First-principles data

| Formula | Space group | Case | Functional | Remark | Surface energy [J/m²] |
|---|---|---|---|---|---|
| FeN | P63mc | (0001) surface plane | DFT-r2SCAN | may be polar | 1.7 |
| Sr3Nb5O15 | P4/mbm | (100) surface | DFT-r2SCAN | - | 1.0 |